{"formula": "Nb13Pd3(010) surface", "sg": "Amm2, no. 38", "xc": "r2SCAN", "surface energy [J/m2]": 2.23}
{"formula": "As2CsTe4", "sg": "P1, no. 1", "xc": "r2SCAN+rVV10", "net magnetic moment [μB/atom]": 0.00}
{"formula": "Ga2MgN4Si", "sg": "Pmn21, no. 31", "xc": "r2SCAN", "bulk modulus [GPa]": 193}
{"formula": "C2TaZr", "sg": "I41/amd, no. 141", "xc": "r2SCAN", "volume [Å³/atom]": 12.0}
{"formula": "HfNa3NbO12Si3", "sg": "Cc, no. 9", "xc": "HSE06", "calculated least direct gap [eV]": 4.86, "calculated band gap with spin-orbit coupling [eV]": 4.81, "density [g/cm³]": 3.90, "energy above competing phases [meV/atom]": 26}
{"formula": "ordered Mg0.75Zn0.25Te", "sg": "P-43m, no. 215", "xc": "Boltzmann equation in r2SCAN", "share of the lattice thermal conductivity that is tunnelling between modes at 300 K by the Boltzmann equation in r2SCAN [%]": 0.99, "ratio of the best direction's lattice thermal conductivity to the worst's at 300 K by the Boltzmann equation in r2SCAN": 1.00, "lattice thermal conductivity in r2SCAN at 300 K in the worst direction [W/(m K)]": 11.7, "mean width of the phonons, as a share of their frequency, at 300 K by the Boltzmann equation in r2SCAN [%]": 0.91, "mean lattice thermal conductivity at 300 K by the Boltzmann equation in r2SCAN [W/(m K)]": 11.65}
{"formula": "CdCu2Nd2", "sg": "Cmmm, no. 65", "xc": "PBEsol", "formation energy [eV/atom]": -0.24}
{"formula": "Pt8Ga2As", "sg": "P4/mmm", "xc": "r2SCAN", "calculated band gap [eV]": 0.00}